RhNaS₂ in P3̄m1, #164 was studied in MACE-MPA-0 (machine-learned potential) (remark: without LO-TO splitting), where its top zone-centre optical mode equals 293 cm-1.
Cu₄Zr₃Sc in P4/mmm, #123 was studied in GGA-PBEsol (remark: without LO-TO splitting), where its top zone-centre optical mode equals 222 cm-1.
NiPd₂ in Immm, #71 was studied in MEAM (force field) (remark: without LO-TO splitting), where its top zone-centre optical mode equals 201 cm-1.
Within r2SCAN meta-GGA, ordered In₀.₅Al₀.₅S in C2, #5 (remark: without LO-TO splitting) is found to have a top zone-centre optical mode of 514 cm-1.
Pd₄RuTi₃ in P4/mmm, #123 was studied in PET-OMAD-S (machine-learned potential) (remark: without LO-TO splitting), where its top zone-centre optical mode equals 292 cm-1.
Al₃IrCa₃Si₂ in P6̄2m, #189 was studied in PET-OMAD-S (machine-learned potential) (remark: without LO-TO splitting), where its top zone-centre optical mode equals 349 cm-1.
TaPt2 in Pnma was studied in SevenNet-0 (machine-learned potential) (remark: without LO-TO splitting), where its top zone-centre optical mode equals 149 cm-1.
TaHf₂VC₄ in R3̄m, #166 was studied in PET-OMAD-S (machine-learned potential) (remark: without LO-TO splitting), where its top zone-centre optical mode equals 709 cm-1.
Within GGA-PBEsol, Bi₄Y₅Te in I4/m, #87 (remark: without LO-TO splitting) is found to have a top zone-centre optical mode of 158 cm-1.
Within MACE-MPA-0 (machine-learned potential), Zn₂HgS₂Se in R3m, #160 (remark: without LO-TO splitting) is found to have a top zone-centre optical mode of 293 cm-1.
ordered ZrS₁.₅Se₀.₅ in C2/m, #12 was studied in PET-OMat-S+D3(BJ) (machine-learned potential) (remark: without LO-TO splitting), where its top zone-centre optical mode equals 324 cm-1.
Within PET-MAD-S 1.6 (machine-learned potential), GaRaAs in P3m1, #156 (remark: without LO-TO splitting) is found to have a top zone-centre optical mode of 164 cm-1.
AgNiPt₂ in P4/mmm, #123 was studied in MACE-MPA-0 (machine-learned potential) (remark: without LO-TO splitting), where its top zone-centre optical mode equals 224 cm-1.
Ag₂W₅ in C2/m, #12 was studied in EAM (force field) (remark: without LO-TO splitting), where its top zone-centre optical mode equals 222 cm-1.
Within GGA-PBEsol, Ga₂AuPt₂ in P4/mbm, #127 (remark: without LO-TO splitting) is found to have a top zone-centre optical mode of 256 cm-1.
Sc₂Y₃ in R3̄m, #166 was studied in GGA-PBEsol (remark: without LO-TO splitting), where its top zone-centre optical mode equals 172 cm-1.
Within r2SCAN meta-GGA, BiGdO₄ in P2₁/c, #14 (remark: without LO-TO splitting) is found to have a top zone-centre optical mode of 660 cm-1.
Within PET-OMat-S (machine-learned potential), Y₃Ge₂Si₂ in C2/m, #12 (remark: without LO-TO splitting) is found to have a top zone-centre optical mode of 373 cm-1.
Pr2Pt2In in P4/mbm was studied in PET-OMat-S (machine-learned potential) (remark: without LO-TO splitting), where its top zone-centre optical mode equals 150 cm-1.
Within PET-OMAD-S (machine-learned potential), NbZr₂CN₂ in I4/mmm, #139 (remark: without LO-TO splitting) is found to have a top zone-centre optical mode of 639 cm-1.
Within rVV10, MnAs₂F₁₂ in P1̄, #2 (remark: without LO-TO splitting) is found to have a top zone-centre optical mode of 698 cm-1.
Within PET-OMat-S (machine-learned potential), GaIn₃NAs₃ in Cm, #8 (remark: without LO-TO splitting) is found to have a top zone-centre optical mode of 481 cm-1.
AlRhIrMg in F4̄3m, #216 was studied in GGA-PBEsol (remark: without LO-TO splitting), where its top zone-centre optical mode equals 358 cm-1.
Ta2NbC3 in P-3m1 was studied in PET-OMAD-S (machine-learned potential) (remark: without LO-TO splitting), where its top zone-centre optical mode equals 683 cm-1.
Within GGA-PBEsol, GaCuZr₄ in P4/mcc, #124 (remark: without LO-TO splitting) is found to have a top zone-centre optical mode of 259 cm-1.
Within MACE-MPA-0 (machine-learned potential), GaNi₂Ca in P6₃/mmc, #194 (remark: without LO-TO splitting) is found to have a top zone-centre optical mode of 231 cm-1.
Within MACE-MPA-0 (machine-learned potential), BiAlSr₂O₆ in I4/m, #87 (remark: without LO-TO splitting) is found to have a top zone-centre optical mode of 633 cm-1.
BiSnPt₂ in Pmmn, #59 was studied in PET-OMAD-S (machine-learned potential) (remark: without LO-TO splitting), where its top zone-centre optical mode equals 193 cm-1.
AgCoZr₄ in P4/mcc, #124 was studied in EAM (force field) (remark: without LO-TO splitting), where its top zone-centre optical mode equals 255 cm-1.
Within rigid-ion Morse (force field), clinopyroxene CoSrGe₂O₆ (remark: without LO-TO splitting) is found to have a top zone-centre optical mode of 951 cm-1.
NbAu4Ag in P4/mmm was studied in GGA-PBEsol (remark: without LO-TO splitting), where its top zone-centre optical mode equals 207 cm-1.
Ba₂SbSnP in P2₁/m, #11 was studied in GGA-PBEsol (remark: doubtful: it relaxed to a cell whose proportions differ from the given one's by over 8%; without LO-TO splitting), where its top zone-centre optical mode equals 311 cm-1.